{"compound": "tetragonal strontium chromite", "space_group": "P4/mmm", "method": "r2SCAN+U", "E_form [eV atom⁻¹]": -2.63}
{"compound": "SrTaO2N", "space_group": "Ima2", "method": "DFT-r2SCAN", "mass per unit volume [g/cc]": 7.88, "energy relative to competing phases [meV/atom]": -33, "cohesive energy [eV atom⁻¹]": 6.72}
{"compound": "LuSbO4", "space_group": "P-1", "method": "DFT-r2SCAN", "theoretical minimum direct band gap [eV]": 3.17}
{"compound": "K2PdBi2", "space_group": "Cmcm", "method": "DFT-PBE", "mass per unit volume [g/cc]": 5.22, "energy relative to competing phases [meV/atom]": 72, "cohesive energy [eV atom⁻¹]": 2.42, "DOS at the Fermi level [per eV per atom]": 0.46}
{"compound": "ordered Hf0.5Zr0.5Br2", "space_group": "P-6m2", "method": "DFT-HSE06", "theoretical E_g [eV]": 0.92}
{"compound": "Co3Ni", "space_group": "P63/mmc", "system": "transition: Curie", "method": "PBE linear response, Monte Carlo", "Curie temperature from linear response [K]": 1565, "expt.": "Co3Ni (fcc, Fm-3m): Curie temperature = 1255 K (specific heat)"}
{"compound": "Ac2O2Se", "space_group": "Pnma", "method": "DFT-PBE", "volume [Å³ per atom]": 22.8}
{"compound": "Ba2Mg14Pd3", "space_group": "R-3m", "method": "DFT-r2SCAN", "magnetic moment [μB/atom]": 0.00}
{"compound": "ScNiSi", "space_group": "Pnma", "method": "DFT-r2SCAN", "modulus of volume elasticity [GPa]": 143, "modulus of rigidity [GPa]": 79, "E [GPa]": 199}
{"compound": "Na3MgVO5", "space_group": "C2/m", "method": "DFT-r2SCAN", "E_form [eV atom⁻¹]": -2.32}
{"compound": "KYF4", "space_group": "P4/mmm", "method": "r2SCAN+rVV10", "theoretical E_g [eV]": 7.18}
{"compound": "Sr2CrVN5", "space_group": "Cc", "method": "DFT-r2SCAN", "magnetic moment [μB/atom]": 0.00}
{"compound": "KRhSb", "space_group": "P4/nmm", "method": "DFT-r2SCAN", "E_form [eV atom⁻¹]": -0.49}
{"compound": "manganese selenate (MnSeO4)", "space_group": "I-4", "method": "r2SCAN+U", "largest local moment [μ_B]": 4.10, "saturation magnetization [T]": 0.00, "energy gain of the FM state over the most stable alternative spin configuration [meV per magnetic atom]": -2.6, "expt.": "MnSeO4 (CuSO4 type, Pnma): ordered moment = 5 μB (for Mn, neutron diffraction)"}
{"compound": "LuTi5Al3", "space_group": "P-6m2", "method": "DFT-r2SCAN", "volume [Å³ per atom]": 17.8}
{"compound": "NbNCl2", "space_group": "Cmcm", "method": "r2SCAN+U+rVV10", "mass per unit volume [g/cc]": 2.80}